Computed values

Within r2SCAN on HSE06 geometries, the Ag interstitial (Ag_i) in β-Si3N4 (charge -2, spin 1/2, about Cs symmetry, nucleus: Si with 4 N at 1.80 to 1.92 Å and 1 Si at 2.37 Å, with the most spin, mean of 2 alike) (remark: this charge is never the stable one) is found to have a net spin on the atom (in its Voronoi cell) of 0.193 electrons.